Computed values

According to r2SCAN with semicore states, an O atom (bonded to 1 In, 2 Ga and 1 Zn at 1.83 to 2.46 Å) in low-density a-InGaZnO4 (ρ = 5.53 g/cm³) (defect-free, quenched sample 6) (remark: such values missed their lab check; a learned potential made the glass) has a quadrupole coupling C_Q of ¹⁷O of 4.49 MHz.